First-principles data

Pt6Cu5Si (Cmmm) by DFT (r2SCAN) → density of states at the Fermi level 0.34 per eV per atom